Computed values

NaPt2S3 (R-3m, rhombohedral) | DFT (PBEsol) | E_form: -0.6 eV/atom
Rb2AuCuSe2 (C2/m, monoclinic) | r²SCAN+D3(BJ)-ATM | E_form: -0.8 eV/atom
Pb5S2Se3 (I4/mmm, tetragonal) | r²SCAN+rVV10+SOC | E_form: -0.6 eV/atom
LuSbSe (I4/mmm, tetragonal) | SevenNet-0 (machine-learned potential) | E_form: -1.2 eV/atom
CdZnSSe (P-6m2, hexagonal) | DFT (PBEsol) | E_form: -0.4 eV/atom
SnB2TiO6 (R-3, rhombohedral) | DFT-LDA (remark: doubtful: it includes the strain energy of another functional's geometry) | E_form: -2.7 eV/atom
Ir2Au5 (C2/m, monoclinic) | DFT (PBEsol) | E_form: 0.3 eV/atom
Pd4Zn2InSn (P4/mmm, tetragonal) | r²SCAN+SOC | E_form: -0.5 eV/atom
TaMoRu3Rh3 (P-6m2, hexagonal) | OFR2 | E_form: -0.3 eV/atom
Al5PSb4 (Imm2, orthorhombic) | DFT (r2SCAN) | E_form: -0.3 eV/atom
Mg2SeTe (I-42d, tetragonal) | PET-OMAD-S (machine-learned potential) | E_form: -1.0 eV/atom
vacancy-ordered double perovskite rubidium hexachlorostannate | DFT (PBEsol) | E_form: -1.6 eV/atom [observed: formation enthalpy = -1529 kJ/mol (single crystal, 298 K)]